Simulation summary

| Crystal | Case | Theory | Remark | Result |
|---|---|---|---|---|
| a-InGaZnO (In:Ga:Zn = 1:4:1) | O atom (neighbours Zn at 1.86 Å (which has 4 O), Ga at 1.86 Å (5 O), Ga at 1.88 Å (3 O); 3.26 Å from the defect) at an O vacancy holding one H (charge 0; as H on metal; the missing O was bonded to 2 Ga and 1 Zn; nearest metals Ga at 1.8 Å, Ga at 1.9 Å, Zn at 2.1 Å, Zn at 3.5 Å and In at 3.7 Å) | LAK on r²SCAN geometries | a learned potential made the glass; it may ionize in a larger cell; this form is never the stable one in HSE06 | s-projected atomic spin population (PAW sphere) 0.008 electrons; l = 1 projected spin population in the atom's PAW augmentation sphere 0.055 electrons |
| a-InGaZnO (In:Ga:Zn = 1:2:1) | O atom (neighbours Ga at 1.93 Å (which has 3 O), In at 2.15 Å (6 O), In at 2.22 Å (5 O); 2.9 Å from the defect) at an O vacancy holding one H (charge 0; as H on metal; the missing O was bonded to 1 In, 2 Ga and 1 Zn; nearest metals Ga at 1.8 Å, In at 1.9 Å, Zn at 2.6 Å, Ga at 2.6 Å and In at 3.6 Å) | LAK on r²SCAN geometries | a learned potential made the glass; this form is never the stable one in HSE06 | s-projected atomic spin population (PAW sphere) 0.007 electrons; l = 1 projected spin population in the atom's PAW augmentation sphere 0.076 electrons |
| amorphous InGaZnO4 of low density (4.75 g/cm³) | Ga atom (neighbours O at 1.79, 1.83, 1.89 and 1.94 Å; nearest metal Zn at 2.89 Å; 6.19 Å from the defect) at an O vacancy holding one H (charge 0; as H on metal; the missing O was bonded to 1 Ga and 2 Zn; nearest metals Ga at 1.7 Å, Zn at 2.8 Å, Zn at 2.8 Å, In at 3.0 Å and In at 3.6 Å) | LAK on r²SCAN geometries | a learned potential made the glass; this form is never the stable one in HSE06 | s-projected atomic spin population (PAW sphere) 0.005 electrons; l = 1 projected spin population in the atom's PAW augmentation sphere 0.004 electrons; net spin of d character in the atom's projector augmented-wave sphere 0.001 electrons |
| amorphous GaZnO_x (Ga/Zn = 5/1) | Ga atom (neighbours O at 1.85, 1.92, 1.92, 1.94 and 2.02 Å; nearest metal Ga at 2.88 Å; 4.95 Å from the defect) at an O vacancy with one H 2.3 Å away (charge 0; as H on metal; the missing O was bonded to 3 Ga; the metals nearest to the vacant site are Ga at 1.8 Å, Ga at 2.0 Å, Ga at 2.2 Å, Ga at 3.1 Å and Zn at 3.4 Å) | DFT-r2SCAN | a learned potential made the glass; this form is never the stable one in HSE06 | s-projected atomic spin population (PAW sphere) 0.003 electrons; l = 1 projected spin population in the atom's PAW augmentation sphere 0.002 electrons; net spin of d character in the atom's projector augmented-wave sphere 0.001 electrons |
| amorphous GaZnO_x (Ga/Zn = 1/5) | Zn atom (neighbours O at 1.91, 1.92 and 1.98 Å; nearest metal Zn at 2.60 Å; 1.93 Å from the defect) at an O vacancy holding one H (charge 0; as H on metal; the missing O was bonded to 4 Zn; nearest metals Zn at 1.9 Å, Zn at 1.9 Å, Zn at 2.2 Å, Zn at 2.7 Å and Zn at 2.9 Å) | HSE06 on r²SCAN geometries | a learned potential made the glass; it may ionize in a larger cell; this form is never the stable one in HSE06 | s-projected atomic spin population (PAW sphere) 0.055 electrons; l = 1 projected spin population in the atom's PAW augmentation sphere 0.051 electrons; net spin of d character in the atom's projector augmented-wave sphere 0.013 electrons |
| a-InGaZnO (In:Ga:Zn = 2:3:1) | O atom (neighbours Ga at 1.89 Å (which has 4 O), Ga at 2.03 Å (5 O), Zn at 2.10 Å (4 O), In at 2.41 Å (4 O); 2.1 Å from the defect) at an O vacancy (charge +1; the missing O was bonded to 1 In and 2 Ga; nearest metals In at 1.4 Å, Ga at 2.0 Å, Ga at 2.4 Å, In at 3.3 Å and Zn at 3.5 Å) | DFT-r2SCAN | a learned potential made the glass; this form is never the stable one in HSE06 | s-projected atomic spin population (PAW sphere) 0.006 electrons; l = 1 projected spin population in the atom's PAW augmentation sphere 0.088 electrons |
| amorphous GaZnO_x (Ga/Zn = 2/1) | O atom (neighbours Ga at 1.84 Å (which has 4 O), Ga at 1.85 Å (3 O), Zn at 2.04 Å (4 O); 4.84 Å from the defect) at an O vacancy holding one H (charge 0; as H on metal; the missing O was bonded to 2 Ga and 1 Zn; nearest metals Ga at 1.6 Å, Zn at 1.8 Å, Ga at 3.0 Å, Zn at 3.3 Å and Ga at 3.4 Å) | LAK on r²SCAN geometries | a learned potential made the glass; this form is never the stable one in HSE06 | s-projected atomic spin population (PAW sphere) 0.005 electrons; l = 1 projected spin population in the atom's PAW augmentation sphere 0.076 electrons |
| a-InGaZnO (In:Ga:Zn = 1:1:2) | In atom (neighbours O at 2.14, 2.17, 2.18 and 2.18 Å; H at 2.38 Å; nearest metal Zn at 2.75 Å; 2.02 Å from the defect) with the most spin in its sphere at an O vacancy holding one H (charge 0; as H on metal; the missing O was bonded to 3 In and 1 Zn; nearest metals Zn at 1.9 Å, In at 2.0 Å, In at 2.3 Å, In at 2.6 Å and Zn at 3.7 Å) | LAK on r²SCAN geometries | a learned potential made the glass; it may ionize in a larger cell; this form is never the stable one in HSE06 | s-projected atomic spin population (PAW sphere) 0.164 electrons; l = 1 projected spin population in the atom's PAW augmentation sphere 0.068 electrons; net spin of d character in the atom's projector augmented-wave sphere 0.000 electrons |